Calculated properties

| compound | symmetry | method | remark | excess enthalpy over a mechanical mixture of I4/mmm Pt₂AuCu₅ and I4/mmm Pt₂AuPd₅ [meV/atom] |
|---|---|---|---|---|
| Pt₂AuCu₂Pd₃ | C2/m | r²SCAN-L | doubtful: it includes the strain energy of another functional's geometry | -3.723 |